First-principles data

Ca<sub>2</sub>RhZnO<sub>6</sub> [C2/m], at 2.5 GPa / DFT-r2SCAN / onset of strong absorption (10 per μm): 0.759 eV / reflectance at 589 nm: 21.01 % / refractive index at 589 nm: 1.702 / extinction coefficient at 589 nm: 1.148 / refractive index at 193 nm: 1.361 / extinction coefficient at 193 nm: 0.751
NiVO4 [C2/m], +3% uniaxial strain along [010], other dimensions held / DFT-HSE06 / magnetic moment: 0.17 μB per atom
InFeGaF6 [C2] / HISS / lowest optical phonon at the zone centre (negative if imaginary): 28.95 cm⁻¹
Sc<sub>3</sub>SbIn<sub>2</sub>F<sub>14</sub> [Imm2] / DFT-r2SCAN / density: 4.113 g/cm³ / mean distance to the nearest neighbour: 2.158 Å / lattice constant a: 6.686 Å / lattice constant b: 8.307 Å / lattice constant c: 10.94 Å / mean distance from the Sb site to its 7 nearest neighbours: 2.228 Å
CoRu [R-3m], at 9 GPa / DFT-r2SCAN / density of states within about 0.2 eV of the Fermi level: 1.259 states/eV per atom / mean Fermi velocity: 4.304 10⁵ m/s
PtSc<sub>2</sub>SnO<sub>6</sub> [R3] / MGGAC / density of states within about 0.2 eV of the Fermi level: 0.711 states/eV per atom
LaPtBiO [P4/nmm] / DFT-PBEsol / density of states within about 0.2 eV of the Fermi level: 0.493 states/eV per atom
LiUFe<sub>4</sub>Sb<sub>4</sub> [Cmmm] / DFT-PBEsol / lowest optical phonon at the zone centre (negative if imaginary): 72.04 cm⁻¹